rev-vdW-DF2//r²SCAN+rVV10 predicts that the etch step *SnF2 + HCl(g) → *SnF2-Cl + H (on 1 O) (HCl splitting its H-Cl bond) on fluorinated rutile SnO2(110), with 4.7 terminal F and 4.7 bridging F per nm² (at a site with one Sn that starts bonded to O at 2.02, O at 2.02, O at 2.03, O at 2.03, F at 2.08 and F at 2.08 Å, 1.29 nm² cell) (remark: not checked against measurements; sensitive to the slab's thickness) has a transition-state energy relative to the separated reactants of 1.05 eV and a back-reaction barrier of 0.02 eV. r2SCAN meta-GGA predicts that an O atom (bonded to 2 Ga and 1 Zn; 2.52 Å from the defect) at interstitial H (charge -1; as H on metal; nearest metals Zn at 1.6 Å, Zn at 1.7 Å, Ga at 3.2 Å, Ga at 3.2 Å and Ga at 3.5 Å) in amorphous Ga-Zn mixed oxide with a molar Ga-to-Zn ratio of 1:1 (remark: such values missed their lab check; a learned potential made the glass; usually not the lowest form at this charge; includes a lasting rearrangement of the glass) has a ¹⁷O C_Q of -3.84 MHz and an electric field gradient asymmetry parameter of 0.26. rev-vdW-DF2//r²SCAN+rVV10 predicts that the etch step (*N)2(*NH)Si(NH2) + HCl(g) + H2O(g) → (*N)2(*NH)SiCl + H2O(g) + NH3(g) (HCl replacing NH2, with H2O as the proton's relay) on β-Si3N4(0001) with 6.0 × 10^14 cm⁻² NH2 and 6.0 × 10^14 cm⁻² NH (lateral cell area of 1.50 nm²) (remark: not checked against measurements) has an energy change of reaction, separated reactants to products after desorption of -0.43 eV, a reaction energy to the adsorbed products, referenced to the separated reactants, excluding desorption of -1.14 eV and an E_des of both gaseous products of 0.71 eV. HSE06 hybrid DFT gives Si_{Ga}–V_{Ga} in GaP (gallium phosphide) (lowest-energy configuration for each charge state) (remark: not checked against measurements) a formation energy change ΔE_form at the VBM for defect charge -2 and a -1.5% hydrostatic change in cell volume of -152 meV, a formation energy change ΔE_form at the VBM for defect charge -2 and a +1.5% hydrostatic change in cell volume of 130 meV, a strain-induced change in formation energy of the defect in charge state -2 with the Fermi level at the valence band maximum, most favourable orientation, (001) biaxial strain of -2% of -437 meV, a strain-induced change in formation energy of the defect in charge state -2 with the Fermi level at the valence band maximum, most favourable orientation, (001) biaxial strain of +2% of -139 meV, a change in defect formation energy at -1% strain under uniaxial stress along [110] for charge state -2, most favorable orientation, Fermi level at the VBM of -182 meV and a change in defect formation energy at +1% strain under uniaxial stress along [110] for charge state -2, most favorable orientation, Fermi level at the VBM of -35 meV.